Calculated properties

formula; case; functional; remark; result
RhCl(CO)2(ads) on (Al,Rh)-terminated RhAl(110) with preadsorbed Al (15.8 nm⁻²); in-plane cell area 1.01 nm²; r2SCAN+rVV10//rev-vdW-DF2; "the same calculation in rev-vdW-DF2 missed its lab check on clean surfaces; the surface itself rearranges; a bond is so stretched that an adsorbate may be little more than its pieces; an adsorbed state may be short-lived; it may split as it lands"; E_ads (negative if bound) -3.67 eV
Sb2Te3; lattice Te atom given an initial recoil energy, tetradymite, 140-atom cell, T = 0 K, lattice relaxed with r2SCAN+rVV10, knock-on atom with 3 Sb neighbours, direction about 3° from pointing straight away from one of them, 86° from pointing straight at a bonded neighbour, 122° to the c axis, 1.2 Å miss distance from the Te atom 3.7 Å ahead, one MD trajectory, recoil energy 11.9 eV; r2SCAN molecular dynamics; -; "potential energy relative to the perfect crystal at 7.85 fs 0.17 eV; potential energy relative to the perfect crystal at 10.52 fs 0.29 eV; potential energy relative to the perfect crystal at 15.9 fs 0.59 eV; potential energy relative to the perfect crystal at 24.13 fs 1.18 eV; potential energy relative to the perfect crystal at 35.54 fs 2.39 eV; potential energy relative to the perfect crystal at 51.55 fs 5.42 eV"